DFT results

Crystal, Space group, Case, Method, Remark, Result
bare TiN(100) slab, -, "reaction [C6H6N]* + MoCp2H2 → H* + [C6H6N]MoH(C5H5)2 (MoCp2H2 = bis(cyclopentadienyl)dihydridomolybdenum) at a full inhibitor layer of aniline (bound by aniline → C6H6N* + ½ H2; 4.5 per nm²), 1.78 nm² slab cell, gas phase at 10 Pa", transition-state theory on rev-vdW-DF2//r2SCAN+rVV10, "not checked against measurements; from a constrained structure, not a true saddle; its electronic state is in doubt; with estimated vibrations", base-10 logarithm of the unimolecular rate constant from the adsorbed state in s⁻¹ at 250 °C -36.7
3C-SiC, F4̄3m, "Ca_Si, net charge -1, 1 unpaired e⁻, 1E20 defects/cc, free-carrier scattering omitted", HSE06 (partly with r2SCAN force constants) + T-matrix and Boltzmann transport, "the same calculation in r2SCAN missed its lab check on dopants that give free carriers; the defect's scattering is probably a little low; leaves out scattering by the defect's spin or reorientation; from a small supercell, whose images affect the defect strongly", mean phonon-defect scattering rate τ⁻¹ at a frequency of 2 THz 0.58 ns⁻¹; mean phonon-defect scattering rate τ⁻¹ at a frequency of 3 THz 4.7 ns⁻¹; mean phonon-defect scattering rate τ⁻¹ at a frequency of 4 THz 56 ns⁻¹; mean phonon-defect scattering rate τ⁻¹ at a frequency of 6 THz 240 ns⁻¹; mean phonon-defect scattering rate τ⁻¹ at a frequency of 8 THz 120 ns⁻¹; mean phonon-defect scattering rate τ⁻¹ at a frequency of 12 THz 75 ns⁻¹
the reaction CH3CH2CH2* → CH3CHCH2* + H* on Ir(111), -, -, r2SCAN+rVV10//rev-vdW-DF2, not checked against measurements, "surface reaction energy ΔE, each adsorbate in its own cell -0.43 eV"
the reaction Rh(MeCp)* + O* → Rh* + cyclo[C(CH3)(O)CHCHCHCH]* on Rh(211), -, -, harmonic transition-state theory on RPBE//rev-vdW-DF2, "the saddle is only one stage's, and another may be higher; a much lower path may exist; DFT didn't follow the whole path", "log10 k_fwd (s⁻¹ per site, unit coverages) at 200 °C -11.0; log10 k_fwd (s⁻¹ per site, unit coverages) at 300 °C -6.8; log10 k_fwd (s⁻¹ per site, unit coverages) at 400 °C -3.9; log10 of the site-normalized backward rate constant in s⁻¹ at unit coverages, 300 °C 5.2"
pristine molybdenum (110) surface, -, "one impact of a neutral 5 eV H atom, normal incidence, aimed 0.1 Å from the topmost Mo atom, impact parameters 0.10 Å to top-layer Mo and 1.47 Å to Mo lying 2.1 Å below the top, slab temperature 0 K, depth measured from the topmost host atom (negative above it)", r2SCAN molecular dynamics, "one trajectory, not a mean; leaves out the loss to the electrons, which may be larger", projectile depth position (t = 0.3 fs) -2.81 Å; projectile depth position (t = 2.1 fs) -2.18 Å; projectile depth position (t = 3.8 fs) -1.54 Å; projectile depth position (t = 5.9 fs) -1.06 Å; projectile depth position (t = 6.8 fs) -1.22 Å; projectile depth position (t = 8.7 fs) -1.85 Å
Zr₃Al, Pm3̄m, Cl substituting for Zr in an off-center position, r2SCAN meta-GGA, not checked against measurements, "relative formation energy of Cl (most stable site = 0) under extreme Zr-rich conditions, at which a native defect forms at no energy cost 0.65 eV; relative formation energy of Cl (most stable site = 0) under extreme Al-rich conditions, at which a native defect forms at no energy cost 0.00 eV; formation energy relative to the most stable Cl site, at the midpoint of the chemical potential range 0.00 eV"
solid Ca(hmds)2(tmeda), -, "molecular crystal, space group C2/c, 2 formula units per primitive cell, hypothetical packing copied from the Sr analogue", r2SCAN-D4//rev-vdW-DF2, the same calculation in rev-vdW-DF2 missed its lab check on differences between like compounds, static sublimation energy without vibrational contributions 143.6 kJ mol⁻¹; heat of sublimation at 298 K (approximated as static energy − 2RT) 138.7 kJ mol⁻¹; static sublimation energy (D4 dispersion term only) 93.9 kJ mol⁻¹
gaseous AsClBr2, -, name: dibromochloroarsine, binary-encounter-Bethe (BEB) theory on Hartree-Fock orbitals with an ωB97M-V threshold, not checked against measurements, total electron ionization cross section at 100 eV 13.2 Å²; total electron ionization cross section at 200 eV 9.94 Å²; total electron ionization cross section at 500 eV 5.58 Å²; total electron ionization cross section at 1000 eV 3.31 Å²
pristine (111) facet of Cu, -, "ordered monolayer of the alcohol C18H38O (R-OH → RO* + ½ H2, R = octadecyl), coverage 5.21 molecules nm⁻², 2 per surface cell", r2SCAN+rVV10 on rev-vdW-DF2 geometries, this kind of calculation missed its lab check; such changes were mostly too negative, work function change upon coating -1.51 eV
amorphous InGaZnO₄ cooled from the melt at 3 K/ps, -, "O atom (bonded to 1 In, 1 Ga and 2 Zn; to 1 Ga and 2 Zn without the defect; 3.94 Å from the defect) at an O vacancy (charge 0; the missing O was bonded to 3 Ga; nearest metals Ga at 1.7 Å, Ga at 1.9 Å, Ga at 2.4 Å, Ga at 2.8 Å and Zn at 3.3 Å)", LAK on r2SCAN geometries, "such values missed their lab check; a learned potential made the glass; the sign means little, as η is near 1", ¹⁷O NMR quadrupolar coupling parameter C_Q 1.98 MHz
rutile SnO2, P42/mnm, "F on O's site next to a vacancy of Sn, charge -2, spin 1/2, about C1 symmetry, nucleus: Sn with 6 O at 2.06 to 2.08 Å, 3.57 Å from the atom with the most spin", HSE06 hybrid DFT, -, local spin population from Voronoi analysis -0.001 electrons; l = 0 projected spin population in the atom's PAW sphere -0.001 electrons; PAW-sphere p spin population of the atom -0.001 electrons
SiCl3N(CH3)2 adsorbed on Si-terminated C49-TiSi2(021) (axes a < c < b), -, -, r2SCAN+rVV10//rev-vdW-DF2, the same calculation in rev-vdW-DF2 missed its lab check on binding energies, "G_ads (harmonic), 10 Pa, 200 °C 0.67 eV; G_ads (harmonic), 10 Pa, 300 °C 0.94 eV; G_ads (harmonic), 10 Pa, 400 °C 1.21 eV"